Simulation summary

At the HSE06 level, GeSi3 in P3m1 (-0.8% biaxial strain in the (0001) plane) shows a theoretical smallest direct gap of 1.594 eV.
At the GW (G₀W₀@PBEsol) level, antifluorite Na2Te shows a theoretical smallest direct gap of 3.477 eV.
According to PBE, MgCdSe2 in R-3m (on the lattice of MgZnSe2) has a theoretical smallest direct gap of 0.981 eV.
According to PW91, Al3PSb2 in I-4m2 has a theoretical smallest direct gap of 0.868 eV.